r2SCAN run on Cu2CdSiSe2S2 (space group C2) finished: hydrostatic piezoelectric coefficient = 0.3 pC/N, least principal strain coefficient in a field along the polar axis = -2.9 pC/N, largest piezoelectric shear coefficient = 6.7 pC/N, largest coupling of a shear thickness vibration = 1.6 %, sensing figure of a clamped film = 2.8 GV/m